compound  symmetry  system  experiment  method  remark  formation energy [eV per atom]
AlIn₂Sb₃  Imm2, #44  -  -  DFT-PBE  -  -0.14
InB₃N₄  Imm2, #44  -  -  DFT (LDA)  -  -0.52
Li3W4O12  Im-3m  -  -  DFT-r2SCAN  -  -2.25
Ge2Sb2SeTe4  Cm  -  -  MACE-MPA-0 (machine-learned potential)  -  -0.11
MgS3  Pmm2  -  -  DFT-PBEsol  -  -0.54
Lu2CdS4  Fd-3m  -  -  LAK  doubtful: it includes the strain energy of another functional's geometry  -2.02
CaBaTi2O6  Pmm2  -  -  DFT-PBE  -  -3.09
SrCo3O4  Pm-3m  -  -  r2SCAN+rVV10  -  -1.14
Nb₃HfN₄  R-3m, #166  -  -  PET-OMAD-S (machine-learned potential)  -  -1.37
Hf2ZrC2N  P-3m1  -  -  DFT-PBE  doubtful: it includes the strain energy of another functional's geometry  -1.26
IrPdGeSi  Pmn2₁, #31  -  -  DFT-PBEsol  doubtful: it includes the strain energy of another functional's geometry  -0.57
VCrBa₂S₆  P-3m1, #164  -  -  PET-OMat-S (machine-learned potential)  -  -1.30
Al₂AsN  P-4m2, #115  -  -  SevenNet-l3i5 (machine-learned potential)  doubtful: it relaxed to a cell whose proportions differ from the given one's by over 8%  -0.64
Ca₂Si₂AsP₂Cl₃  Cm, #8  -  -  DFT-PBEsol  -  -0.82
Tl₃Cl₂I  P-6m2, #187  -  -  DFT-PBE  -  -0.92
Co2Ge  Pnma  -  -  PET-OMat-S (machine-learned potential)  -  -0.15
Sn₂MoS₆  R-3, #148  -  -  DFT-r2SCAN  doubtful: it includes the strain energy of another functional's geometry  -0.51
W₂Ta₂Se₇Te  P3m1, #156  -  -  PBE+D3(BJ)  -  -0.61
TiHfSiGe  Pm, #6  -  -  PET-OMat-S (machine-learned potential)  -  -0.67
Zn₂MgO₃  C2, #5  56% unlike-species pairs, C2 ordering  -  MACE-MPA-0 (machine-learned potential)  -  -1.97
Cd₂Zr  Fd-3m, #227  -  -  PET-OMat-S (machine-learned potential)  -  -0.03
Hf₂LaKO₆  I-42m, #121  -  -  vdW-DF-cx  doubtful: it includes the strain energy of another functional's geometry  -3.51
iron(II) sulfide  P6₃mc, #186  -  FeS (phase not stated): formation enthalpy -102 kJ/mol (298 K)  DFT-PBE  doubtful  -0.23
Nb₂SnCGe₂  I-4m2, #119  -  -  DFT-PBE  doubtful: it includes the strain energy of another functional's geometry  0.25